SnZnSe (space group P3m1), using the HgSnSe cell parameters by DFT (r2SCAN) => ⟨d_NN⟩ (Zn site, 6-fold coordination) 3.159 Å